Computed values

| compound | space group | system | theory | result |
|---|---|---|---|---|
| CuAu-ordered Ga$_{0.5}$Al$_{0.5}$As | - | Na at an interstitial site, ordered alloy | r2SCAN meta-GGA | net atomic charge of Na from Bader analysis, defect charge state +1 0.79 e |
| In4AsP3 | P-43m | interstitial Na, an ordered alloy | r²SCAN+rVV10 | net atomic charge of Na from Bader analysis, defect charge state +1 0.79 e |
| tungstenite (WS$_2$) | No. 194 | Na dopant on a W site | r²SCAN+rVV10 | net atomic charge of Na from Bader analysis, defect charge state 0 0.81 e; net atomic charge of Na from Bader analysis, defect charge state -2 0.81 e |
| MgAl2O4 spinel | Fd-3m | Na on Mg's site | r2SCAN meta-GGA | net atomic charge of Na from Bader analysis, defect charge state -1 0.85 e |
| wurtzite GaN | - | Na dopant on a Ga site | r2SCAN meta-GGA | net atomic charge of Na from Bader analysis, defect charge state -2 0.81 e |
| zinc-blende GaP | F-43m | interstitial Na | r2SCAN meta-GGA | net atomic charge of Na from Bader analysis, defect charge state +1 0.79 e |
| wurtzite CdSe | No. 186 | Na at an interstitial site | r²SCAN+rVV10 | net atomic charge of Na from Bader analysis, defect charge state +1 0.84 e |
| beta-Ga$_2$O$_3$ | No. 12 | Na at an interstitial site | r2SCAN meta-GGA | net atomic charge of Na from Bader analysis, defect charge state +1 0.83 e |
| sphalerite ZnSe | - | Na at an interstitial site | r2SCAN meta-GGA | net atomic charge of Na from Bader analysis, defect charge state +1 0.81 e |
| rutile SnO$_2$ | - | Na at an interstitial site | r2SCAN meta-GGA | net atomic charge of Na from Bader analysis, defect charge state +1 0.83 e |
| γ-InSe | R3m | interstitial Na | r²SCAN+rVV10 | net atomic charge of Na from Bader analysis, defect charge state +1 0.85 e |
| monoclinic HfO$_2$ | - | Na at an interstitial site | r2SCAN meta-GGA | net atomic charge of Na from Bader analysis, defect charge state +1 0.82 e |